With hybrid DFT (HSE06), we obtain for Ti incorporated on the In sublattice paired with an In vacancy in cubic In2O3 (charge -1, spin 1/2, on the In site with 6 O at a mean 2.18 Å and the In site with 6 O at a mean 2.19 Å, about C1 symmetry, nucleus: In with 6 O at 2.11 to 2.23 Å, 2.23 Å from the atom with the most spin) (remark: this charge is never the stable one; the isotropic part lacks core polarization) an isotropic ¹¹⁵In hyperfine coupling a of -143 MHz and an axial ¹¹⁵In hyperfine coupling b (A∥ = a + 2b) of 0.53 MHz.
With DD-PBE0 on HSE06 geometries, we obtain for Sn incorporated on the In sublattice paired with a Zn vacancy in monoclinic indium gallium zinc oxide (InGaZnO4) in P2/m, no. 10 (Ga and Zn ordered in rows, charge 0, spin 1/2, on the In site with 6 O at a mean 2.19 Å, about C1 symmetry, nucleus: In with 6 O at 2.13 to 2.24 Å, 3.3 Å from the atom with the most spin) (remark: this charge is never the stable one; the isotropic part lacks core polarization) an isotropic ¹¹⁵In hyperfine coupling a of -7.24 MHz and an axial ¹¹⁵In hyperfine coupling b (A∥ = a + 2b) of 0.12 MHz.
Calculations on a P vacancy in indium phosphide (InP) (charge +2, spin 1/2, about C3v symmetry, nucleus: In with 3 P at 2.51 Å, with the most spin, mean of 3 alike) with r2SCAN on HSE06 geometries (remark: this charge is never the stable one; the isotropic part lacks core polarization; in a test radical the isotropic part was over 25% off the all-electron value) yield an isotropic ¹¹⁵In hyperfine coupling a of 107 MHz and an axial ¹¹⁵In hyperfine coupling b (A∥ = a + 2b) of 42.2 MHz.